At the MACE-MPA-0 (machine-learned potential) level, CoGa3Sc3Sn2 (P-62m) shows a bulk modulus of 76 GPa.

At the DFT (r2SCAN) level, B3CHf4 (Pm-3m) shows a computed band gap of 0.00 eV.

At the hybrid DFT (HSE06) level, the (11-20) surface of CoPt2Ni3 (P3m1) (7.9 Å film) shows a magnetic moment of 0.95 μB/atom.

At the DFT (r2SCAN) level, a slab model of the (11-20) surface of Mg3Pd (about 12 Å thick) shows a work function of 3.90 eV.

At the PET-OMAD-S (machine-learned potential) level, AlAsGaN (P222_1) shows a formation energy of -0.39 eV/atom.

According to DFT (r2SCAN), Zr4Rh4In3Ga (Imm2) has a formation energy of -0.60 eV/atom.

At the DFT (r2SCAN) level, AlGa2InSe6(001) (C2/c) (13.0 Å film) shows a surface energy of 0.29 J/m2.

At the DFT (r2SCAN) level, GeLaTa(100) (P4/nmm) (4.0 Å film) shows a surface energy of 1.55 J/m2.